Compound & Symmetry & System & Functional & Remark & Electronic density of states near the Fermi level (within about 0.2 eV) [states/eV per atom] \\
\hline
Ba3BiAs4 & Immm & +2.25% uniaxial strain along [001], other dimensions held & r²SCAN+SOC & doubtful & 0.382 \\